CdF2 [P42/mnm], indium at the cadmium position, 1 of 8 replaced; GGA-PBEsol; substitutional energy: -0.12 eV
ε-InSe [P-6m2], strontium at the indium position (site 2 of 2), 1 of 16 replaced; MACE-MPA-0+D3(BJ) (machine-learned potential); substitutional energy: -0.41 eV
Sc2In3AlN6 [Pmm2], oxygen at the nitrogen position (site 4 of 6), 1 of 12 replaced; LDA (remark: doubtful: it includes the strain energy of another functional's geometry); substitutional energy: -2.17 eV
V [Im-3m], substitutional antimony atom, 1 of 32 replaced; optB88-vdW (remark: doubtful: it includes the strain energy of another functional's geometry); substitutional energy: -0.38 eV
Ba2Zn2Al [C2/m], magnesium at the zinc position (9-fold site), 1 of 12 replaced; GGA-PBEsol; substitutional energy: 0.46 eV
Li2MgMnF6 [R3], cadmium at the lithium position (site 1 of 2), 1 of 8 replaced; GGA-PBEsol; substitutional energy: 4.91 eV
keatite (SiO2), aluminum at the silicon position (site 1 of 2), 1 of 12 replaced; GGA-PBEsol; substitutional energy: 2.58 eV
rhombohedral BaTiO3 [R3m], platinum at the titanium position, 1 of 9 replaced; r2SCAN+D3(BJ)-ATM; substitutional energy: 8.43 eV
chalcopyrite CuAlTe2, silver at the copper position, 1 of 8 replaced; PET-OMat-S (machine-learned potential); substitutional energy: 0.01 eV
TiN, lanthanum at the titanium position, 1 of 27 replaced; PET-OMat-S (machine-learned potential); substitutional energy: 4.07 eV
AgCu4Al3 [Pmma], lead at the silver position, 1 of 4 replaced; HSE (remark: doubtful); substitutional energy: 1.48 eV
ordered Ga0.75Al0.25As0.5Sb0.5 [Pm], lead at the gallium position (site 3 of 3), 1 of 12 replaced; HSE (remark: doubtful: it includes the strain energy of another functional's geometry); substitutional energy: 1.88 eV
ordered Ge0.2Si0.8 [I41/amd], tin at the germanium position, 1 of 10 replaced; TPSS (remark: doubtful: it includes the strain energy of another functional's geometry); substitutional energy: 0.60 eV
rhombohedral Al4C3 [R-3m], Li substituting for Al (site 2 of 2), 1 in 16; PET-OMat-S (machine-learned potential); substitutional energy: 1.80 eV
Fe4AlSi3 [P4/mmm], Zn substituting for Al, 1 in 4; r²SCAN; substitutional energy: 1.55 eV
Zr6NO [R-3], arsenic at the nitrogen position, 1 of 4 replaced; SevenNet-0 (machine-learned potential); substitutional energy: 2.67 eV
HfSe3 [P21/m], Y substituting for Hf, 1 in 8; MACE-MPA-0+D3(BJ) (machine-learned potential); substitutional energy: -0.44 eV
Ba2LaRuO6 [R-3], Br substituting for O, 1 in 18; r2SCAN+D3(BJ) (remark: not the ground state; doubtful: it includes the strain energy of another functional's geometry); substitutional energy: 2.39 eV
Ca2La2Ir [P2/m], rhodium at the iridium position, 1 of 6 replaced; HSE; substitutional energy: -0.04 eV
HfV2O7 [Pa-3], carbon at the oxygen position (next to 2 V), 1 of 28 replaced; optB88-vdW (remark: doubtful: it includes the strain energy of another functional's geometry); substitutional energy: 7.66 eV
Rb6HgS4 [P63mc], bromine at the sulfur position (8-fold site), 1 of 16 replaced; LDA (remark: doubtful: it includes the strain energy of another functional's geometry); substitutional energy: -0.13 eV
TiNb5Al2C4 [P3m1], tin at the niobium position (site 2 of 5), 1 of 20 replaced; vdW-DF-cx (remark: doubtful: it includes the strain energy of another functional's geometry); substitutional energy: 3.97 eV
SnSi2N4 [Cc], O substituting for N (site 2 of 4), 1 in 16; MACE-MPA-0+D3(BJ) (machine-learned potential); substitutional energy: -2.39 eV
Y6Ge2SbSe3 [P-1], iodine at the selenium position (site 2 of 2), 1 of 12 replaced; r²SCAN; substitutional energy: 1.89 eV